First-principles data

crystal  symmetry  case  functional  remark  maximum zone-center phonon frequency (no LO-TO splitting) [cm^-1]
tantalum silicide (Ta2Si)  #140  +1.2% (110) biaxial strain  DFT-HSE06  without LO-TO splitting  426